Within r2SCAN, orthorhombic CdIn2GeN4 (110) (space group Pmn21) is found to have a VBM depth below vacuum of 5.2 eV.